DFT results

r²SCAN ΔSCF gives a Ga atom (with a share of the trapped electrons; neighbours O at 1.86, 1.88 and 1.90 Å; nearest metal Ga at 2.43 Å; 1.55 Å from the defect) at an O vacancy holding one H (charge -1; as H on metal; the missing O was bonded to 3 Ga; nearest metals Ga at 1.5 Å, Ga at 1.5 Å, Ga at 1.8 Å, Ga at 3.3 Å and Ga at 3.5 Å) in amorphous GaZnO_x (Ga/Zn = 5/1) (remark: not checked against measurements; a learned potential made the glass; metals trap two of the electrons; without the cell's charged background, about 0.2 eV higher per unit of positive charge) a ΔE_B(Ga 2p) with respect to the pristine-film Ga average of -0.31 eV.
PBEsol ΔSCF on r²SCAN geometries predicts that Sn on P's site in zinc-blende GaP [F-43m] (charge -1, atom: Ga with 3 P at 2.36 Å and 1 Sn at 2.50 Å, 2.5 Å from the defect) (remark: such values missed their lab check, which had only other elements; one k-point can split like atoms by about 0.3 eV) has a Ga 2p core-level shift relative to the perfect crystal of -0.74 eV.
LAK ΔSCF on r²SCAN geometries gives a Ga atom (neighbours O at 1.82, 1.84 and 1.85 Å; H at 1.64 Å; nearest metal Zn at 2.89 Å; 1.64 Å from the defect) at an O vacancy holding one H (charge +1; as H on metal; the missing O was bonded to 1 Ga and 3 Zn; nearest metals Ga at 1.7 Å, Zn at 2.0 Å, Zn at 2.3 Å, Zn at 2.4 Å and Zn at 3.4 Å) in amorphous GaZnO_x (Ga/Zn = 1/5) (remark: not checked against measurements; a learned potential made the glass; without the cell's charged background, about 0.2 eV higher per unit of positive charge) a ΔE_B(Ga 2p) with respect to the pristine-film Ga average of 0.17 eV.
PBEsol ΔSCF on HSE06 geometries predicts that a Ga atom (bonded to 1 F at 1.76 Å and 3 N at 1.91 to 1.94 Å; bonded to the added F; 0.9 Å into the GaN from the interface at the Ga face (0001) of GaN) at a Ga dangling bond (backed by three N) with added F (charge 0; at the interface at the Ga face (0001) of GaN) in a stack of SiO2 on the polar planes of GaN (remark: atoms' shifts narrowly missed their lab check; one small model of the interface) has a Ga 2p CLS vs. the same atom with the defect absent of 0.27 eV, a Ga 2p ΔBE, initial-state part (with defect minus without, same atom) of -0.07 eV and a core-hole screening contribution to the Ga 2p shift with respect to the same atom in the absence of the defect of 0.34 eV.
r²SCAN ΔSCF predicts that a Ga atom (with a share of the trapped electrons; neighbours O at 1.84, 1.97 and 1.98 Å; nearest metal Zn at 2.65 Å; 1.62 Å from the defect) at an O vacancy (charge 0; the missing O was bonded to 1 Ga and 3 Zn; nearest metals Zn at 1.6 Å, Ga at 1.6 Å, Zn at 1.8 Å, Ga at 3.0 Å and Zn at 3.0 Å) in amorphous GaZnO_x (Ga/Zn = 1/1) (remark: not checked against measurements; a learned potential made the glass) has a ΔE_B(Ga 2p) with respect to the pristine-film Ga average of -0.18 eV.
HSE06 ΔSCF gives a Ga atom (bonded to 1 F at 2.02 Å and 3 As at 2.43 to 2.50 Å; bonded to the added F; 1.4 Å into the In0.5Ga0.5As from the interface) at a Ga dangling bond (backed by three As) with added F (charge 0; 0.6 Å into the In0.5Ga0.5As from the interface) in a stack of Al2O3/In0.5Ga0.5As(110) stack (remark: atoms' shifts narrowly missed their lab check; one small model of the interface; the alloy is an ordered stand-in) a Ga 2p binding energy minus its average over interior sites of the In0.5Ga0.5As without the defect of 0.35 eV.
HSE06 ΔSCF on r²SCAN geometries predicts that a metal with a share of the trapped electrons at an O vacancy holding one H (charge -1; with two electrons trapped on metals) in amorphous In-Ga oxide (In:Ga = 1:5) (remark: not checked against measurements; a learned potential made the glass; without the cell's charged background, about 0.2 eV higher per unit of positive charge; some sites may ionize in a larger cell; some sites aren't minima in HSE06; some sites include a lasting rearrangement of the glass; most sites are probably less stable than at charge +1) has a ΔE_B(Ga 2p) relative to the Ga average in the defect-free film (mean of 42 sites where the atom is Ga) of -0.65 eV, a Ga 2p BE shift vs. the defect-free film's Ga mean (lowest of 42 Ga sites) of -1.60 eV, a Ga 2p binding energy minus its mean over Ga atoms in the defect-free film, highest of 42 sites where the atom in question is Ga of -0.19 eV, a ΔE_B(Ga 2p) relative to the Ga average in the defect-free film (mean of the 25 sites coordinated to 3 O) of -0.67 eV, a Ga 2p core-level binding energy shift relative to the Ga average in the defect-free film, averaged over the 9 sites bonded to 3 O and 1 H of -0.68 eV and a ΔE_B(Ga 2p) relative to the Ga average in the defect-free film (mean of the 6 sites coordinated to 4 O) of -0.58 eV.
PBEsol ΔSCF on r²SCAN geometries predicts that the Ga-Ga pair (GaAl–GaAl) in α-alumina [R-3c, No. 167] (charge 0, atom: Ga with 6 O at 1.90 to 2.05 Å, part of the defect) (remark: such values missed their lab check, which had only other elements) has a Ga 2p binding energy minus that of gallium substituting for aluminum in charge state 0 of -0.06 eV.
r²SCAN ΔSCF gives a Ga atom (neighbours O at 1.87, 1.92, 1.94 and 2.09 Å; H at 1.78 Å; nearest metal Ga at 2.91 Å; 1.78 Å from the defect) at an O vacancy holding one H (charge +1; as H on metal; the missing O was bonded to 3 Ga; nearest metals Ga at 1.8 Å, Ga at 2.2 Å, Ga at 2.3 Å, Ga at 3.1 Å and Ga at 3.6 Å) in glassy Ga2O3 (remark: not checked against measurements; a learned potential made the glass; without the cell's charged background, about 0.2 eV higher per unit of positive charge) a ΔE_B(Ga 2p) with respect to the pristine-film Ga average of 0.34 eV.
HSE06 ΔSCF on r²SCAN geometries gives a Ga atom (with a share of the trapped electrons; neighbours O at 1.84, 1.85 and 1.90 Å; nearest metal Ga at 2.66 Å; 1.54 Å from the defect) at an O vacancy (charge 0; the missing O was bonded to 2 Ga and 1 Zn; nearest metals Ga at 1.5 Å, Ga at 1.6 Å, Zn at 1.9 Å, Ga at 3.5 Å and Zn at 3.5 Å) in amorphous In-Ga-Zn oxide (In:Ga:Zn = 1:3:2) (remark: not checked against measurements; a learned potential made the glass) a ΔE_B(Ga 2p) with respect to the pristine-film Ga average of -0.06 eV.
r²SCAN ΔSCF predicts that a Ga atom (neighbours O at 1.83, 1.87 and 1.95 Å; H at 1.53 Å; nearest metal Zn at 2.78 Å; 1.53 Å from the defect) at an O vacancy with one H 3.1 Å away (charge -1; as H on metal; the missing O was bonded to 1 Ga and 2 Zn; the metals nearest to the vacant site are Zn at 1.6 Å, Ga at 1.6 Å, Zn at 2.2 Å, Zn at 2.6 Å and In at 3.3 Å) in amorphous multicomponent oxide with In, Ga and Zn cations in a mole ratio of 2:1:1 (remark: not checked against measurements; a learned potential made the glass; the structure isn't a minimum in HSE06; it may ionize in a larger cell; metals trap two of the electrons, and in HSE06 such forms are almost never as stable as charge +1; without the cell's charged background, about 0.2 eV higher per unit of positive charge) has a ΔE_B(Ga 2p) with respect to the pristine-film Ga average of 0.22 eV.
PBEsol ΔSCF on HSE06 geometries predicts that a Ga atom (bonded to 3 N at 1.95 to 2.00 Å; 1.9 Å from the defect's centre; 6.1 Å into the GaN from the interface at the Ga face (0001) of GaN) at an N vacancy (charge 0; spin moment 1 μB; 6.2 Å into the GaN from the interface at the N face (000-1) of GaN) in a stack of Al0.25Ga0.75N/GaN(0001) with the Al0.25Ga0.75N coherently strained to the substrate (remark: atoms' shifts narrowly missed their lab check; one small model of the interface; the alloy is an ordered stand-in; the mean of any spin-split line) has a Ga 2p binding energy minus its average over interior sites of the GaN without the defect of -0.22 eV.
HSE06 ΔSCF predicts that a Ga atom (bonded to 3 O at 1.82 to 1.89 Å and 1 N at 1.91 Å; bonded to the added N; 4.1 Å into the amorphous InGaZnO4 from the interface) at an O vacancy with added N (charge -1; 2.2 Å into the amorphous InGaZnO4 from the interface) in a stack of bilayer model 2 of a-SiO2 on top of a-InGaZnO4 (remark: atoms' shifts narrowly missed their lab check; one small model of the interface; includes a wider rearrangement of the stack) has a Ga 2p CLS vs. the same atom with the defect absent of -0.49 eV.
HSE06 ΔSCF on r²SCAN geometries predicts that a Ga atom (neighbours O at 1.84, 1.85 and 1.88 Å; H at 1.52 Å; nearest metal In at 2.94 Å; 1.52 Å from the defect) at an O vacancy with one H 3.7 Å away (charge -1; as H on metal; the missing O was bonded to 2 Ga and 1 Zn; the metals nearest to the vacant site are Zn at 1.4 Å, In at 1.9 Å, Zn at 2.3 Å, Ga at 3.0 Å and Zn at 3.3 Å) in amorphous multicomponent oxide with In, Ga and Zn cations in a mole ratio of 1:1:2 (remark: not checked against measurements; a learned potential made the glass; metals trap two of the electrons, and in HSE06 such forms are almost never as stable as charge +1; without the cell's charged background, about 0.2 eV higher per unit of positive charge) has a ΔE_B(Ga 2p) with respect to the pristine-film Ga average of 0.08 eV.
HSE06 ΔSCF on r²SCAN geometries gives the B-As pair (BGa–AsGa) in zinc-blende gallium arsenide (charge 0, atom: Ga with 4 As at 2.44 to 2.49 Å, 4.0 Å from the defect) (remark: such values missed their lab check, which had only other elements; one k-point can split like atoms by about 0.3 eV) a Ga 2p core-level shift relative to the perfect crystal of 0.10 eV.
r²SCAN ΔSCF predicts that a Ga atom (with a share of the trapped electrons; neighbours O at 1.88, 1.97 and 2.03 Å; nearest metal Zn at 2.71 Å; 1.57 Å from the defect) at an O vacancy (charge 0; the missing O was bonded to 1 In, 1 Ga and 1 Zn; nearest metals Ga at 1.6 Å, Zn at 1.8 Å, In at 2.5 Å, Zn at 3.2 Å and Ga at 3.3 Å) in amorphous multicomponent oxide with In, Ga and Zn cations in a mole ratio of 1:2:1 (remark: not checked against measurements; a learned potential made the glass) has a ΔE_B(Ga 2p) with respect to the pristine-film Ga average of -0.39 eV.
PBEsol ΔSCF on HSE06 geometries gives a Ga atom (bonded to 3 O at 1.83 to 1.90 Å and 1 N at 1.91 Å; bonded to the added N; 0.4 Å into the amorphous In3GaZn2O8 from the interface) at an O vacancy with added NH (charge 0; 1.1 Å into the amorphous In3GaZn2O8 from the interface) in a stack of amorphous Al2O3 on amorphous In3GaZn2O8 (remark: atoms' shifts narrowly missed their lab check; one small model of the interface) a Ga 2p CLS vs. the same atom with the defect absent of -0.23 eV, a Ga 2p ΔBE, initial-state part (with defect minus without, same atom) of -0.09 eV and a core-hole screening contribution to the Ga 2p shift with respect to the same atom in the absence of the defect of -0.14 eV.
LAK ΔSCF on r²SCAN geometries predicts that a Ga atom (neighbours O at 1.83, 1.86, 1.87 and 1.93 Å; nearest metal In at 2.90 Å) in amorphous multicomponent oxide with In, Ga and Zn cations in a mole ratio of 2:3:1 (quenched, defect-free, sample ID 3) (remark: not checked against measurements; a learned potential made the glass) has a ΔE_B(Ga 2p) with respect to the pristine-film Ga average of -0.17 eV.
LAK ΔSCF on r²SCAN geometries predicts that a Ga atom (with a share of the trapped electrons; neighbours O at 1.85, 1.93 and 2.05 Å; nearest metal Zn at 2.54 Å; 1.77 Å from the defect) at an O vacancy holding one H (charge -1; as H on metal; the missing O was bonded to 2 Ga and 2 Zn; nearest metals Ga at 1.8 Å, Zn at 2.1 Å, Zn at 2.1 Å, Ga at 2.4 Å and Ga at 3.3 Å) in amorphous GaZnO_x (Ga/Zn = 2/1) (remark: not checked against measurements; a learned potential made the glass; metals trap two of the electrons; includes a lasting rearrangement of the glass; without the cell's charged background, about 0.2 eV higher per unit of positive charge) has a ΔE_B(Ga 2p) with respect to the pristine-film Ga average of -0.74 eV.
r²SCAN ΔSCF on HSE06 geometries gives a Ga atom (bonded to 1 O at 1.85 Å and 2 N at 1.89 Å; 2.3 Å from the defect's centre; 0.8 Å into the Al0.25Ga0.75N from the interface at the Ga face (0001) of Al0.25Ga0.75N) at an N vacancy with added F (charge +2; 1.4 Å into the Al0.25Ga0.75N from the interface at the Ga face (0001) of Al0.25Ga0.75N) in a stack of Al2O3/Al0.25Ga0.75N(0001) stack (remark: atoms' shifts narrowly missed their lab check; one small model of the interface; the glass has partly ordered) a Ga 2p binding energy minus its average over interior sites of the Al0.25Ga0.75N without the defect of 2.18 eV.
HSE06 ΔSCF on r²SCAN geometries gives a Ga atom (with a share of the trapped electrons; neighbours O at 1.92, 1.93, 2.11 and 2.11 Å; nearest metal Ga at 2.48 Å; 2.54 Å from the defect) at an O vacancy holding one H (charge -1; as H on metal; the missing O was bonded to 1 In and 3 Ga; nearest metals Ga at 1.8 Å, Ga at 2.0 Å, In at 2.5 Å, Ga at 2.5 Å and Ga at 3.1 Å) in amorphous multicomponent oxide with In, Ga and Zn cations in a mole ratio of 1:4:1 (remark: not checked against measurements; a learned potential made the glass; metals trap two of the electrons, and in HSE06 such forms are almost never as stable as charge +1; without the cell's charged background, about 0.2 eV higher per unit of positive charge) a ΔE_B(Ga 2p) with respect to the pristine-film Ga average of -0.73 eV.
HSE06 ΔSCF predicts that a Ga atom (bonded to 1 O at 1.98 Å and 3 As at 2.46 to 2.48 Å; 2.5 Å from the defect's centre; 1.0 Å into the GaAs from the interface) at an As dangling bond (backed by three Ga) (charge 0; spin moment 1 μB; 1.1 Å into the GaAs from the interface) in a stack of HfO2 on GaAs(110) (remark: atoms' shifts narrowly missed their lab check; one small model of the interface; the mean of any spin-split line) has a Ga 2p binding energy minus its average over interior sites of the GaAs without the defect of 0.34 eV.
HSE06 ΔSCF on r²SCAN geometries predicts that a Ga atom (with a share of the trapped electrons; neighbours O at 1.93, 2.03, 2.03 and 2.07 Å; nearest metal Ga at 2.60 Å; 1.21 Å from the defect) at an O vacancy with one H 3.7 Å away (charge -1; as H on metal; the missing O was bonded to 1 In, 1 Ga and 2 Zn; the metals nearest to the vacant site are Ga at 1.2 Å, Ga at 1.7 Å, Ga at 2.8 Å, Zn at 3.0 Å and In at 3.3 Å) in amorphous InGaZnO4 quenched at 3 K/ps (remark: not checked against measurements; a learned potential made the glass; it may ionize in a larger cell; metals trap two of the electrons, and in HSE06 such forms are almost never as stable as charge +1; without the cell's charged background, about 0.2 eV higher per unit of positive charge) has a ΔE_B(Ga 2p) with respect to the pristine-film Ga average of -0.49 eV.
PBEsol ΔSCF on HSE06 geometries predicts that a Ga atom (bonded to 1 H at 1.64 Å and 3 N at 1.94 to 1.97 Å; bonded to the added H; 0.9 Å into the GaN from the interface at the Ga face (0001) of GaN) at an O vacancy with added 2 H (charge 0; 0.7 Å into the amorphous Al2O3 from the interface at the Ga face (0001) of GaN) in a stack of Al2O3/GaN(0001) stack (remark: atoms' shifts narrowly missed their lab check; one small model of the interface; the glass has partly ordered) has a Ga 2p binding energy minus its average over interior sites of the GaN without the defect of 0.05 eV, an initial-state component of the Ga 2p binding-energy shift, referenced to the average peak position inside the pristine GaN of 0.04 eV and a core-hole screening term in the gallium 2p photoemission shift from the mean line inside the GaN before the defect is introduced of 0.01 eV.
r²SCAN ΔSCF gives a Ga atom (with a share of the trapped electrons; neighbours O at 1.85, 1.95 and 1.98 Å; nearest metal In at 2.66 Å; 2.41 Å from the defect) at interstitial H (charge -1; as a hydroxyl; nearest metals Zn at 2.4 Å, Ga at 2.4 Å, In at 2.6 Å, In at 2.8 Å and Zn at 3.0 Å) in amorphous multicomponent oxide with In, Ga and Zn cations in a mole ratio of 2:1:3 (remark: not checked against measurements; a learned potential made the glass; metals trap two of the electrons, and in HSE06 such forms are almost never as stable as charge +1; without the cell's charged background, about 0.2 eV higher per unit of positive charge) a ΔE_B(Ga 2p) with respect to the pristine-film Ga average of -0.31 eV.
HSE06 ΔSCF on r²SCAN geometries predicts that a Ga atom (with a share of the trapped electrons; neighbours O at 1.78, 1.93 and 1.94 Å; nearest metal Ga at 2.39 Å; 2.5 Å from the defect) at an O vacancy holding one H (charge -1; as H on metal; the missing O was bonded to 3 Ga; nearest metals Ga at 1.9 Å, Ga at 2.2 Å, Ga at 2.5 Å, Ga at 2.5 Å and Ga at 2.9 Å) in amorphous InGaO_x (In/Ga = 1/2) (remark: not checked against measurements; a learned potential made the glass; metals trap two of the electrons, and in HSE06 such forms are almost never as stable as charge +1; includes a lasting rearrangement of the glass; without the cell's charged background, about 0.2 eV higher per unit of positive charge) has a ΔE_B(Ga 2p) with respect to the pristine-film Ga average of -0.87 eV.
LAK ΔSCF on r²SCAN geometries predicts that a Ga atom (with a share of the trapped electrons; neighbours O at 1.89, 1.89 and 1.93 Å; nearest metal Ga at 2.45 Å; 4.5 Å from the defect) at interstitial H (charge -1; as a hydroxyl; nearest metals Zn at 2.5 Å, In at 2.6 Å, In at 2.6 Å, Ga at 2.6 Å and In at 2.9 Å) in amorphous multicomponent oxide with In, Ga and Zn cations in a mole ratio of 3:1:1 (remark: not checked against measurements; a learned potential made the glass; metals trap two of the electrons, and in HSE06 such forms are almost never as stable as charge +1; includes a lasting rearrangement of the glass; without the cell's charged background, about 0.2 eV higher per unit of positive charge) has a ΔE_B(Ga 2p) with respect to the pristine-film Ga average of -0.47 eV.
HSE06 ΔSCF on r²SCAN geometries gives a Ga atom (with a share of the trapped electrons; neighbours O at 1.84, 1.94, 2.06 and 2.21 Å; nearest metal In at 2.69 Å; 1.7 Å from the defect) at an O vacancy holding one H (charge -1; as H on metal; the missing O was bonded to 3 In and 1 Ga; nearest metals Ga at 1.7 Å, In at 2.0 Å, In at 2.4 Å, In at 2.7 Å and In at 2.9 Å) in amorphous InGaO_x (In/Ga = 1/1) (remark: not checked against measurements; a learned potential made the glass; the structure isn't a minimum in HSE06; it may ionize in a larger cell; metals trap two of the electrons, and in HSE06 such forms are almost never as stable as charge +1; without the cell's charged background, about 0.2 eV higher per unit of positive charge) a ΔE_B(Ga 2p) with respect to the pristine-film Ga average of -1.09 eV.
PBEsol ΔSCF on HSE06 geometries gives an added Ga atom (bonded to 3 Ga at 2.37 to 2.38 Å and 1 Al at 2.39 Å; 5.0 Å into the Al0.25Ga0.75As from the interface) at Ga on As's site (charge -2; 5.0 Å into the Al0.25Ga0.75As from the interface) in a stack of Al0.25Ga0.75As/GaAs(001) with the Al0.25Ga0.75As coherently strained to the substrate (remark: atoms' shifts narrowly missed their lab check; one small model of the interface; the alloy is an ordered stand-in; includes this model's interface dipole) a Ga 2p binding energy minus its average over interior sites of the GaAs without the defect of -2.15 eV, an initial-state component of the Ga 2p binding-energy shift, referenced to the average peak position inside the pristine GaAs of -1.64 eV and a core-hole screening term in the gallium 2p photoemission shift from the mean line inside the GaAs before the defect is introduced of -0.51 eV.
r²SCAN ΔSCF predicts that a Ga atom (neighbours O at 1.83, 1.86 and 1.89 Å; H at 1.63 Å; nearest metal Zn at 3.22 Å; 1.63 Å from the defect) at an O vacancy holding one H (charge -1; as H on metal; the missing O was bonded to 1 In, 1 Ga and 1 Zn; nearest metals Zn at 1.9 Å, Ga at 1.9 Å, In at 2.2 Å, Ga at 3.2 Å and In at 3.7 Å) in amorphous multicomponent oxide with In, Ga and Zn cations in a mole ratio of 3:2:1 (remark: not checked against measurements; a learned potential made the glass; metals trap two of the electrons, and in HSE06 such forms are almost never as stable as charge +1; without the cell's charged background, about 0.2 eV higher per unit of positive charge) has a ΔE_B(Ga 2p) with respect to the pristine-film Ga average of 0.23 eV.
HSE06 ΔSCF on r²SCAN geometries predicts that a Ga atom (neighbours O at 1.75, 1.78 and 1.80 Å; nearest metal Zn at 3.12 Å; 2.46 Å from the defect) at an O vacancy (charge +2; the missing O was bonded to 1 Ga and 2 Zn; nearest metals Zn at 2.1 Å, Zn at 2.1 Å, Ga at 2.5 Å, Zn at 2.9 Å and Zn at 3.3 Å) in amorphous Ga-Zn oxide (Ga:Zn = 1:2) (remark: not checked against measurements; a learned potential made the glass; includes a lasting rearrangement of the glass; without the cell's charged background, about 0.2 eV higher per unit of positive charge) has a ΔE_B(Ga 2p) with respect to the pristine-film Ga average of 1.07 eV.
r²SCAN ΔSCF gives a vacant Sb site (VSb) in cubic gallium antimonide (charge -1, atom: Ga with 4 Sb at 2.64 to 2.67 Å, 5.2 Å from the defect) (remark: such values missed their lab check, which had only other elements; metastable, as the same atoms form a lower defect; one k-point can split like atoms by about 0.3 eV) a Ga 2p core-level shift relative to the perfect crystal of -0.30 eV, a Ga 2p initial-state CLS vs. defect-free bulk of -0.28 eV and a core-hole screening component of the gallium 2p XPS chemical shift vs. the defect-free crystal of -0.02 eV.